Q: What does DD-RSH-CAM give for Cu on the Si site in hafnon (hafnium orthosilicate)?
A: The distance from the Cu atom to its nearest neighbour, O (charge +1) is 1.74 Å, the displacement of the Cu atom from the lattice site (charge +1) is 0.50 Å, the distance from the Cu atom to its nearest neighbour, O (charge 0) is 1.73 Å, the displacement of the Cu atom from the lattice site (charge 0) is 0.24 Å, the distance from the Cu atom to its nearest neighbour, O (charge -1) is 1.78 Å and the displacement of the Cu atom from the lattice site (charge -1) is 0.01 Å.